monoclinic HfO2 (space group P21/c), Nb on Hf's site next to Zr on Hf's site, charge -1, spin 1, about C1 symmetry, nucleus: O with 3 Hf at 2.13 to 2.21 Å and 1 Nb at 2.22 Å, 2.22 Å from the atom with the most spin
functional: PBEsol on HSE06 geometries
¹⁷O Fermi contact term: 2.14 MHz
anisotropic ¹⁷O hyperfine coupling constant b (A∥ = a + 2b): -1.84 MHz
¹⁷O nuclear quadrupole coupling e²Qq/h: -0.82 MHz
∫(ρ↑ − ρ↓) dV over the atom's Voronoi cell: 0.067 electrons

amorphous TiB<sub>2</sub> with one Ti atom replaced by Pd, site-averaged
functional: PBEsol on r²SCAN geometries
remark: not checked against measurements; a learned potential made the glass; some hops end in hardly any well; sites were chosen for an easy hop of the host's atom
activation barrier for a jump into an adjacent vacant Ti site: 0.93 eV

O vacancy close to the SiO<sub>2</sub>/Si<sub>0.25</sub>Ge<sub>0.75</sub>(001) interface, with unstrained Si<sub>0.25</sub>Ge<sub>0.75</sub>, 5.4 Å into the amorphous SiO2 from interface 1, total charge 0, reaction: Si-Si + H2 → Si-H + H-Si
functional: r2SCAN
remark: one path at one site in one model; may include a change elsewhere in the stack; only H's modes are counted; not checked against measurements
ZPE(TS) − ZPE(initial state), H isotope: 0.016 eV
ΔZPE of the forward barrier for D: 0.012 eV
zero-point energy correction to the reverse barrier for hydrogen: -0.105 eV
zero-point contribution to the barrier of the back reaction with deuterium: -0.074 eV
ZPE correction to ΔE<sub>rxn</sub> with ordinary hydrogen (protium): 0.121 eV
zero-point vibrational energy (ZPVE) correction to the energy of reaction, deuterium case: 0.086 eV

OH-terminated α-Al<sub>2</sub>O<sub>3</sub>(0001) with a bridging-OH coverage of 15.3 per nm², reaction O-H* + Cu(dmap)2 → O-Cu(dmap)* + Hdmap (first ligand exchange; dmap = 1-dimethylamino-2-propoxo), cell cross-section 1.37 nm² parallel to the surface
functional: r²SCAN+rVV10
transition-state Bader charge of the reacting Cu atom: 1.15 e
transition-state Bader charge of the reacting N atom: -1.03 e

model 2 of the amorphous SiO<sub>2</sub>/amorphous InGaZnO<sub>4</sub> heterostructure, Si atom (bonded to 3 O at 1.59 Å and 1 F at 1.64 Å; bonded to the added F; 1.7 Å into the amorphous SiO2 from the interface) at an O vacancy with added F (charge +1; 0.5 Å into the amorphous SiO2 from the interface) in a stack
functional: HSE06 ΔSCF
remark: atoms' shifts narrowly missed their lab check; one small model of the interface; includes a wider rearrangement of the stack; the frozen core made Si's shifts 12% too large in test molecules
Si 2p XPS peak shift toward higher binding energy from the average position inside the amorphous SiO<sub>2</sub> before the defect is introduced: 1.23 eV

bare Ir(111), surface Ir atom (bonded to 9 Ir, and to Ti of the adsorbate; level with the adsorbate-free surface's top heavy atom) beside intact adsorbed Ti(OMe)4, coverage 0.98 per nm²
functional: RPBE ΔSCF on r²SCAN+rVV10 geometries
remark: its lab check passed, but had no case like this
Ir 4f7/2 core-level binding energy relative to E<sub>F</sub> (calibrated against one experimental peak): 60.41 eV
Ir 4f7/2 core-level shift with respect to the substrate line: -0.40 eV

monoclinic Ga<sub>2</sub>O<sub>3</sub>, Cl<sub>O</sub>–Li<sub>Ga</sub>, charge +1, spin 1, on the Ga site with 4 O at a mean 1.84 Å and the O site with 3 Ga at a mean 1.91 Å, about Cs symmetry, nucleus: O with 1 Li at 1.84 Å and 2 Ga at 1.89 to 1.99 Å, with the most spin, mean of 2 alike
functional: HSE06
¹⁷O Fermi contact term: -30.7 MHz
anisotropic ¹⁷O hyperfine coupling constant b (A∥ = a + 2b): -60.4 MHz
¹⁷O nuclear quadrupole coupling e²Qq/h: -11.7 MHz
asymmetry parameter of the electric-field-gradient (EFG) tensor: 0.59
∫(ρ↑ − ρ↓) dV over the atom's Voronoi cell: 0.783 electrons
s-projected spin magnetization within the atom's PAW sphere: 0.013 electrons

O vacancy defect near the interface of an amorphous SiO<sub>2</sub> film with a β-Ga<sub>2</sub>O<sub>3</sub>(-201) substrate, 1.7 Å into the β-Ga<sub>2</sub>O<sub>3</sub> layer from interface 1, site with 3 gallium neighbours
functional: HSE06
remark: one site in one model; a metastable level; this method missed its lab check
(+1/0) charge-state transition level above the valence-band edge of β-Ga<sub>2</sub>O<sub>3</sub>: 2.84 eV
transition level below conduction band of β-Ga2O3 (+1/0): 1.35 eV
(+1/0) charge transition level above the a-SiO<sub>2</sub> VBM: 3.69 eV
E<sub>C</sub> − E<sub>t</sub> (+1/0, a-SiO<sub>2</sub>): 3.78 eV